First-principles data

| Compound | Symmetry | Case | Method | Remark | Result |
|---|---|---|---|---|---|
| LiNbO3-type TiFeO3 | - | +0.75% (0001) biaxial strain | DFT-PBEsol | doubtful | density of states within about 0.2 eV of the Fermi energy 0.424 states/eV per atom; electron spin polarization in an energy window around E_F -99.98 % |
| FeSi | P63/mmc | from an initial WZ structure | DFT (LDA) | - | density of states within about 0.2 eV of the Fermi energy 1.034 states/eV per atom; average band velocity magnitude at E_F 2.698 10⁵ m/s; electron spin polarization in an energy window around E_F -54.35 %; max. atomic spin moment m_s 1.710 μB |
| TaWSe4 | P-6m2 | - | SCAN | - | density of states within about 0.2 eV of the Fermi energy 0.417 states/eV per atom |
| C54 TiSi2 | Fddd | +1.5% (001) biaxial strain | DFT (r2SCAN) | - | density of states within about 0.2 eV of the Fermi energy 0.342 states/eV per atom |